a Ti3Ga/c-BN(001) Schottky contact was studied in r2SCAN with HSE06 band edges (remark: this method failed its lab check), where its electron barrier equals 2.80 eV and its hole barrier equals 2.98 eV.
Within r²SCAN, Nb6C5 on InGaAs2(001) is found to have an interface energy of 1.06 J/m².
Within a dielectric-dependent hybrid+SOC, the interface of β-Ga2O3 with β-(Al0.375Ga0.625)2O3 grown on β-Al0.25Ga1.75O3(001) is found to have an electron barrier from the first layer into the second of 0.648 eV, a calculated first layer's gap of 5.102 eV and a calculated second layer's gap of 5.806 eV.
Within r2SCAN+rVV10, P4/mmm CoPt(101) on an Im-3m W(110) substrate is found to have a work of separation of 5.09 J/m², a shortest distance across of 2.45 Å and a contact potential of 0.21 eV.
Within r2SCAN+rVV10, F-43m BeSe(100) on I-42d MgGeP2(001) is found to have a work of separation of 1.48 J/m², a shortest distance across of 2.09 Å and an interface dipole of 1.09 eV.
P-3m1 TiTe2(0001) on a Pbam Bi2Al4O9(010) substrate was studied in r2SCAN+rVV10 (remark: this method failed a lab check: work of separation), where its work of separation equals 0.15 J/m².
Within r2SCAN+rVV10, P63/mmc MoS2(0001) on an I4/mmm Ca4As2O(001) substrate is found to have a work of separation of 0.53 J/m², a shortest distance across of 2.95 Å and an interface dipole of 0.98 eV.
a Fe2As/ZnO(000-1) Schottky contact was studied in r2SCAN with HSE06 band edges (remark: this method failed its lab check), where its electron barrier equals 0.27 eV and its hole barrier equals 2.23 eV.